Q: What does HSE06+rVV10 on r2SCAN+rVV10 geometries give for one Li atom on free-standing graphene with a six-atom hole (one ring) whose 6 rim atoms each carry one F (remark: the same calculation in r2SCAN+rVV10 missed its lab check)?
A: The binding energy (at its deepest site, against the free atom, positive if bound) is 2.85 eV and the energy relative to an adatom on the pristine sheet (at its deepest site) is -1.53 eV.

Task: estimate the HSE06+rVV10 on r2SCAN+rVV10 geometries result for one Sn atom on free-standing monolayer 1H-WS2 with one W vacancy (remark: the same calculation in r2SCAN+rVV10 missed its lab check).
Answer: binding energy (at its deepest site, against the free atom, positive if bound) 5.79 eV, energy relative to the free atom (at the transition state for passing through) -3.40 eV, energy relative to an adatom on the pristine sheet (at its deepest site) -4.80 eV and energy relative to an adatom on the pristine sheet (at the transition state for passing through) -2.41 eV

Task: estimate the r2SCAN+rVV10 result for one Sn atom on free-standing monolayer 1T-ZrS2 with two S vacancies, one in each face and as close as they can be (remark: this method missed its lab check; the empty opening is metastable).
Answer: binding energy (at its deepest site, against the free atom, positive if bound) 2.89 eV, energy relative to bulk Sn (at its deepest site) 0.50 eV and energy relative to an adatom on the pristine sheet (at its deepest site) -0.45 eV

Task: estimate the r2SCAN+rVV10 result for single Ir atom on unsupported 1H-phase WSe2 monolayer with one W atom removed (remark: this method missed its lab check).
Answer: binding energy (at its deepest site, against the free atom, positive if bound) 9.84 eV, energy relative to the free atom (at the transition state for passing through) -5.31 eV, energy relative to bulk Ir (at its deepest site) -2.25 eV, energy relative to bulk Ir (at the transition state for passing through) 2.27 eV, energy relative to an adatom on the pristine sheet (at its deepest site) -7.29 eV and energy relative to an adatom on the pristine sheet (at the transition state for passing through) -2.76 eV

Q: What does RPBE on r2SCAN+rVV10 geometries give for single Fe atom on freestanding pristine monolayer 1H-WS2 (remark: the same calculation in r2SCAN+rVV10 missed its lab check)?
A: The binding energy (at its deepest site, against the free atom, positive if bound) is 1.21 eV and the energy relative to the free atom (at the transition state for passing through) is 1.75 eV.

Q: What does RPBE on r2SCAN+rVV10 geometries give for one Na atom on free-standing monolayer h-BN with a single B vacancy, at 6% biaxial tension (remark: the same calculation in r2SCAN+rVV10 missed its lab check)?
A: The binding energy (at its deepest site, against the free atom, positive if bound) is 3.71 eV, the energy relative to the free atom (at the transition state for passing through) is -1.93 eV, the energy relative to an adatom on the pristine sheet (at its deepest site) is -3.74 eV and the energy relative to an adatom on the pristine sheet (at the transition state for passing through) is -1.96 eV.

Task: estimate the PBEsol on rescaled r2SCAN geometries result for interstitial H paired with F sitting off-centre in the Al vacancy in Al (space group Fm-3m, no. 225) (supercell of 108 sites, pair distance 2.66 Å, 1 shared host neighbour, F with 3 and H with 4 neighbouring Al) (remark: not checked against measurements; takes r2SCAN's k-mesh correction, which is too large for this functional; may include binding to the vacancy beside F; the interaction reaches far, so further shells and periodic images may matter).
Answer: binding energy (positive if they attract) 0.009 eV

Task: estimate the RPBE on rescaled r2SCAN geometries result for the C-F pair (interstitial C and F on Cu's site) in Cu (space group Fm-3m) (108-site supercell, 3.44 Å apart, sharing no host neighbours, C beside 6 Cu) (remark: not checked against measurements).
Answer: binding energy (positive if they attract) 0.193 eV